First-principles data

Q: What does DFT (PBEsol) give for monoclinic AlB3SbAs3 (Pm)?
A: The energy of formation is 0.1 eV per atom.

Q: What does r2SCAN meta-GGA give for BePbZnCdS4 (I-4)?
A: The volume is 22 Å³ per atom.

Task: estimate the r2SCAN meta-GGA result for trigonal Pb2SnSe2Te (P-3m1) (biaxially strained by +4.5% in the (10-10) plane) (remark: without LO-TO splitting).
Answer: top optical phonon 134 cm⁻¹

Task: estimate the rev-vdW-DF2 result for orthorhombic Rb2TlKH4 (Cmmm) (cell parameters taken from CsRb2KH4).
Answer: calculated smallest direct gap 1.974 eV

Q: What does DFT-LDA give for orthorhombic Mn2FeNi (Pmm2)?
A: The bulk modulus is 323 GPa.

Task: estimate the HSE06 hybrid DFT result for trigonal TlCdInCl6 (P312) (cell parameters taken from TlHgInCl6) (remark: without LO-TO splitting).
Answer: top optical phonon 265 cm⁻¹

Task: estimate the r2SCAN meta-GGA result for Ga4InAl2N7 (R3m).
Answer: density 6.809 g/cm³, mean distance to the nearest neighbour 2.098 Å, lattice constant a 2.991 Å, lattice constant c 51.55 Å and mean distance from the Ga site to its 6 nearest neighbours 2.112 Å

Q: What does MACE-MPA-0 (machine-learned potential) give for monoclinic Pt8PdAu3 (C2/m)?
A: The bulk modulus is 200 GPa.